Simulation summary

DFT (r2SCAN) run on (001) Pd(SeO3)2 surface (space group P21/c, no. 14), O-terminated, with Se beneath finished: directionally averaged tensile surface stress = 1.0 N/m
r²SCAN with HSE06 band edges run on alpha-P3N5 (space group C2/c, no. 15), silicon at the nitrogen position (Si_N), 8f site at (0.14, 0.36, 0.9) finished: transition level ε(0/-1) measured from the VBM = 1.72 eV, transition level ε(0/-1) measured down from the CBM = 3.34 eV
DFT (r2SCAN) run on (0001) Mg2NbRh3 surface (space group P-3m1, no. 164), Rh-terminated, with Mg beneath finished: E_vac − E_F = 4.32 eV
r²SCAN with HSE06 band edges run on tetragonal KHF2, sodium at the potassium position (Na_K), at the allowed chemical potentials that minimize its formation energy finished: charge-state +1 formation energy (E_F at the VB maximum) = -2.53 eV, charge-state 0 formation energy (E_F at the VB maximum) = 0.23 eV
PBE0 run on wurtzite AlN (space group P63mc), Ge on Al's site next to a vacancy of N (remark: Ge_Al–v_N(-4) may not be converged; a lower state of Ge_Al–v_N(-3) may be missing) finished: transition level ε(-3/-4) measured from the VBM = 5.78 eV
DFT (r2SCAN) run on Ba3(AsO4)2 (space group R-3m), (01-12) surface, ending in O over Ba, from the bulk band edges finished: E_vac − E_CBM = 0.98 eV
DFT (r2SCAN) run on (210) NdN surface (space group Fm-3m, no. 225), terminated by half a layer of NdN, with NdN beneath finished: shift of the outer Nd atoms toward the vacuum, relative to the slab midplane = -0.06 Å, shift of the outer N atoms toward the vacuum, relative to the slab midplane = -0.20 Å
hybrid DFT (HSE06) run on zinc-blende SiGe (space group F-43m), C on Si's site next to a vacancy of Si, an ordered alloy (remark: C_Si–v_Si can rearrange into a lower defect; another spin is within 0.1 eV) finished: μ_spin(q = -1) = 1 μ_B
DFT (r2SCAN) run on CeRh2Ge2 (space group I4/mmm), (103) surface, ending in Rh over Ge finished: sphere-integrated magnetisation of the outermost cerium atoms = 0.97 μ_B
hybrid DFT (HSE06) run on Ta4Co5As5 (space group I-4, no. 82), tin at the arsenic position (Sn_As), 8g site at (0.09, 0.21, 0.75) finished: transition level ε(0/-1) measured from the VBM = 1.21 eV, transition level ε(0/-1) measured down from the CBM = 0.67 eV
r²SCAN+rVV10 with HSE06 band edges run on ordered CdSnSb0.5P1.5 (space group C2, no. 5), oxygen at the antimony position (O_Sb) finished: zero-phonon line for hole capture in charge state -1 = 0.47 eV, relaxation energy E_rel (hole capture, initial charge -1) = 0.22 eV, average phonon energy for hole capture in charge state -1 = 22 meV, classical barrier ΔE_b for non-radiative hole capture in the -1 charge state = 0.07 eV
DFT (r2SCAN) run on BaY2O4 (space group Pnma, no. 62) finished: E above hull = 0.0 meV/atom, E_coh = 6.68 eV per atom, crystallographic density D_x = 5.77 g/cm³
r²SCAN with HSE06 band edges run on NaW2O5(AsO4) (space group P212121, no. 19), oxygen vacancy (V_O), at (0.1, 0.75, 0.2), Wyckoff 4a (remark: further charges may be stable) finished: transition level ε(+2/0) measured from the VBM = 2.37 eV, transition level ε(+2/0) measured down from the CBM = 0.85 eV
r²SCAN with HSE06 band edges run on ordered Zr0.5Ti0.5O2 (space group P2/c, no. 13), oxygen vacancy (V_O), 4g site at (0.24, 0.08, 0.59) (remark: further charges may be stable) finished: transition level ε(+2/+1) measured from the VBM = 3.68 eV, transition level ε(+2/+1) measured down from the CBM = 1.07 eV, transition level ε(+1/0) measured from the VBM = 4.00 eV, transition level ε(+1/0) measured down from the CBM = 0.74 eV
r²SCAN+rVV10 run on SnTe0.741Se1.259 (space group P-3m1, no. 164), random mixed crystal finished: mixing enthalpy = 15.7 meV/atom, interaction parameter Ω = 0.101 eV per shared site, crystallographic density D_x = 6.00 g/cm³, excess volume relative to Vegard's law = 1.5 %
r²SCAN with HSE06 band edges run on beta-Y2Si2O7, silicon vacancy (V_Si) (remark: further charges may be stable) finished: zero-phonon line for hole capture in charge state -4 = 3.51 eV, relaxation energy E_rel (hole capture, initial charge -4) = 0.95 eV, average phonon energy for hole capture in charge state -4 = 42 meV, lower-bound estimate of the Huang–Rhys parameter S for hole trapping in charge state -4 = 22.6, classical barrier ΔE_b for non-radiative hole capture in the -4 charge state = 1.74 eV, peak photon energy emitted if hole capture by the -4 charge state is radiative = 2.56 eV
r²SCAN with HSE06 band edges run on BaSO4 (space group Pnma), N on O's site, site 4c at 0.41 0.25 0.89, in the growth that favours it most finished: formation energy with the Fermi level at midgap = 2.40 eV
r²SCAN with HSE06 band edges run on NiAs-type BaO (space group P63/mmc, no. 194), nitrogen at the oxygen position (N_O) finished: zero-phonon line for hole capture in charge state -1 = 2.13 eV, relaxation energy E_rel (hole capture, initial charge -1) = 0.66 eV, average phonon energy for hole capture in charge state -1 = 33 meV, lower-bound estimate of the Huang–Rhys parameter S for hole trapping in charge state -1 = 20.3, classical barrier ΔE_b for non-radiative hole capture in the -1 charge state = 0.82 eV, peak photon energy emitted if hole capture by the -1 charge state is radiative = 1.47 eV
r²SCAN+rVV10 run on BiSb3Te3 (space group R-3m, no. 166), random mixed crystal finished: average first-neighbour Bi–Bi interatomic distance = 3.06 Å, average Bi–Sb nearest-neighbor distance = 2.99 Å, average Bi–Te nearest-neighbor distance = 3.14 Å, average first-neighbour Sb–Sb interatomic distance = 2.91 Å, average Sb–Te nearest-neighbor distance = 3.09 Å
DFT (r2SCAN) run on (10-11) CaIr2P2 surface (space group P3221, no. 154), Ir-terminated, with P beneath and, on the other side, P-terminated, with Ir beneath finished: surface energy averaged over both terminations = 1.41 J/m^2, average of the principal surface stresses (mean of both faces, tension positive) = 0.8 N/m
r²SCAN+rVV10 run on telluronevskite (Bi3TeSe2) finished: atomic volume = 31.6 Å3/atom
hybrid DFT (HSE06) run on BiSnSbO6 (space group P-31c, no. 163), niobium at the tin position (Nb_Sn) finished: transition level ε(+1/0) measured from the VBM = 2.78 eV, transition level ε(+1/0) measured down from the CBM = 0.67 eV, transition level ε(0/-1) measured from the VBM = 3.14 eV, transition level ε(0/-1) measured down from the CBM = 0.30 eV
DFT (r2SCAN) run on baddeleyite-type TiO2 (space group P21/c, no. 14), small electron polaron finished: energy gain upon self-trapping = 0.11 eV, depth of the level below the bottom of the conduction band = 0.50 eV, energy cost of the lattice distortion = 0.39 eV
DFT (r2SCAN) run on (100) PuOF surface (space group P4/nmm, no. 129), PuOF-terminated, with PuOF beneath finished: calculated E_gap at the surface = 0.56 eV